At the PET-OMAD-S (machine-learned potential) level, Zn5Se2Te3 (I-4m2) shows a C44 of 33.43 GPa, a Voigt-Reuss-Hill Poisson ratio ν_VRH of 0.299, a speed of sound (longitudinal, polycrystalline) of 3.948 km s⁻¹, a speed of sound (shear waves, polycrystal) of 2.113 km s⁻¹ and an elastic-constant Debye temperature T_D of 238.1 K.
At the PET-MAD-S 1.6 (machine-learned potential) level, CsRbK2Se2 (P4mm) shows a C44 of 6.25 GPa, a Voigt-Reuss-Hill Poisson ratio ν_VRH of 0.293, a speed of sound (longitudinal, polycrystalline) of 2.766 km s⁻¹, a speed of sound (shear waves, polycrystal) of 1.497 km s⁻¹ and an elastic-constant Debye temperature T_D of 147.2 K.
At the SevenNet-0 (machine-learned potential) level, CaGd2InS (P4/mmm) (remark: not the ground state) shows a C44 of 10.01 GPa, a Voigt-Reuss-Hill Poisson ratio ν_VRH of 0.352, a speed of sound (longitudinal, polycrystalline) of 4.065 km s⁻¹, a speed of sound (shear waves, polycrystal) of 1.942 km s⁻¹ and an elastic-constant Debye temperature T_D of 210.4 K.
At the PET-MAD-S 1.6 (machine-learned potential) level, tetragonal Ti2WNbC4 (P4mm, no. 99) shows a C44 of 133.0 GPa, a Voigt-Reuss-Hill Poisson ratio ν_VRH of 0.237, a speed of sound (longitudinal, polycrystalline) of 7.637 km s⁻¹, a speed of sound (shear waves, polycrystal) of 4.484 km s⁻¹ and an elastic-constant Debye temperature T_D of 675.5 K.
According to SevenNet-0 (machine-learned potential), NaBaTi2O6 (P4/mmm) has a C44 of 68.67 GPa, a Voigt-Reuss-Hill Poisson ratio ν_VRH of 0.295, a speed of sound (longitudinal, polycrystalline) of 7.373 km s⁻¹, a speed of sound (shear waves, polycrystal) of 3.973 km s⁻¹ and an elastic-constant Debye temperature T_D of 569.0 K.
According to PET-OMat-S (machine-learned potential), InGa3N2As2 (P3m1) has a C44 of 25.45 GPa, a Voigt-Reuss-Hill Poisson ratio ν_VRH of 0.362, a Vickers hardness H_V from an empirical formula of 3.371 GPa, a speed of sound (longitudinal, polycrystalline) of 4.262 km s⁻¹, a speed of sound (shear waves, polycrystal) of 1.983 km s⁻¹ and an elastic-constant Debye temperature T_D of 252.1 K.
At the PET-MAD-S 1.6 (machine-learned potential) level, tetragonal BaMgAg2Si (I-4m2, no. 119) shows a C44 of 26.24 GPa, a Voigt-Reuss-Hill Poisson ratio ν_VRH of 0.311, a speed of sound (longitudinal, polycrystalline) of 3.836 km s⁻¹, a speed of sound (shear waves, polycrystal) of 2.010 km s⁻¹ and an elastic-constant Debye temperature T_D of 233.0 K.
At the GGA-PBEsol level, cubic V3Ag (Pm-3n, no. 223) shows a C44 of 42.51 GPa, a highest spin moment of any atom of 0.255 μB, a Voigt-Reuss-Hill Poisson ratio ν_VRH of 0.355, a speed of sound (longitudinal, polycrystalline) of 5.870 km s⁻¹, a speed of sound (shear waves, polycrystal) of 2.784 km s⁻¹ and an elastic-constant Debye temperature T_D of 387.9 K.
At the PET-MAD-S 1.6 (machine-learned potential) level, rhombohedral Cu3NbS3Se (R3m, no. 160) shows a C44 of 32.02 GPa, a Voigt-Reuss-Hill Poisson ratio ν_VRH of 0.240, a speed of sound (longitudinal, polycrystalline) of 4.006 km s⁻¹, a speed of sound (shear waves, polycrystal) of 2.344 km s⁻¹ and an elastic-constant Debye temperature T_D of 279.5 K.
At the PET-OMAD-S (machine-learned potential) level, W2SiP (P4mm) shows a C44 of 162.9 GPa, a Voigt-Reuss-Hill Poisson ratio ν_VRH of 0.234, a speed of sound (longitudinal, polycrystalline) of 5.809 km s⁻¹, a speed of sound (shear waves, polycrystal) of 3.423 km s⁻¹ and an elastic-constant Debye temperature T_D of 471.1 K.
At the GGA-PBEsol level, cubic IrPtCuAl (F-43m, no. 216) shows a C44 of 132.1 GPa, a direction-averaged Drude plasma frequency of 5.599 eV, a mean ρ_0 × λ over crystal directions of 11.45 10⁻¹⁶ Ω m², a Voigt-Reuss-Hill Poisson ratio ν_VRH of 0.344, a speed of sound (longitudinal, polycrystalline) of 4.824 km s⁻¹ and a speed of sound (shear waves, polycrystal) of 2.355 km s⁻¹.
According to MACE-MPA-0 (machine-learned potential), trigonal TiNi2P2 (P-3m1, no. 164) has a C44 of 72.14 GPa, a Voigt-Reuss-Hill Poisson ratio ν_VRH of 0.296, a speed of sound (longitudinal, polycrystalline) of 6.501 km s⁻¹, a speed of sound (shear waves, polycrystal) of 3.498 km s⁻¹ and an elastic-constant Debye temperature T_D of 489.4 K.
According to PET-OMAD-S (machine-learned potential), hexagonal SrRhSb (P63/mmc, no. 194) has a C44 of 24.17 GPa, a Voigt-Reuss-Hill Poisson ratio ν_VRH of 0.354, a speed of sound (longitudinal, polycrystalline) of 3.732 km s⁻¹, a speed of sound (shear waves, polycrystal) of 1.772 km s⁻¹ and an elastic-constant Debye temperature T_D of 200.6 K.
According to GGA-PBEsol, trigonal Ga2AlNP2 (P3m1, no. 156) has a C44 of 47.75 GPa, a Voigt-Reuss-Hill Poisson ratio ν_VRH of 0.289, a Vickers hardness H_V from an empirical formula of 7.311 GPa, a speed of sound (longitudinal, polycrystalline) of 6.439 km s⁻¹, a speed of sound (shear waves, polycrystal) of 3.509 km s⁻¹ and an elastic-constant Debye temperature T_D of 452.6 K.
At the PET-MAD-S 1.6 (machine-learned potential) level, trigonal CsAlBiH (P3m1, no. 156) shows a C44 of 14.67 GPa, a Voigt-Reuss-Hill Poisson ratio ν_VRH of 0.238, a speed of sound (longitudinal, polycrystalline) of 2.991 km s⁻¹, a speed of sound (shear waves, polycrystal) of 1.754 km s⁻¹ and an elastic-constant Debye temperature T_D of 185.8 K.
According to SevenNet-l3i5 (machine-learned potential), trigonal CaZn7O8 (P3m1, no. 156) has a C44 of 32.12 GPa, a Voigt-Reuss-Hill Poisson ratio ν_VRH of 0.373, a speed of sound (longitudinal, polycrystalline) of 5.717 km s⁻¹, a speed of sound (shear waves, polycrystal) of 2.576 km s⁻¹ and an elastic-constant Debye temperature T_D of 367.8 K.